{"formula": "orthorhombic GaTaO4", "sg": "Cmc2_1, #36", "xc": "SevenNet-l3i5 (machine-learned potential)", "heat of formation [eV per atom]": -2.24}
{"formula": "TaSe2", "case": "nanosheet", "xc": "PBE", "heat of formation [eV per atom]": -0.78}
{"formula": "trigonal MgCd2ZnO4", "sg": "P3m1, #156", "xc": "PBE", "remark": "doubtful: it includes the strain energy of another functional's geometry", "heat of formation [eV per atom]": -1.39}
{"formula": "TaWSe4", "sg": "P-6m2", "xc": "rev-vdW-DF2", "heat of formation [eV per atom]": -0.67}
{"formula": "trigonal GeSi2C2Sn", "sg": "P3m1, #156", "xc": "rSCAN", "remark": "doubtful: it includes the strain energy of another functional's geometry", "heat of formation [eV per atom]": 0.11}
{"formula": "SrCaSn2O6", "sg": "P4/mmm", "xc": "PBE", "heat of formation [eV per atom]": -2.12}
{"formula": "orthorhombic MgHgHF3", "sg": "Cmcm, #63", "xc": "PBE", "remark": "doubtful: it includes the strain energy of another functional's geometry", "heat of formation [eV per atom]": -1.86}
{"formula": "orthorhombic TiVSiGe", "sg": "Pmm2, #25", "xc": "PBE", "heat of formation [eV per atom]": -0.33}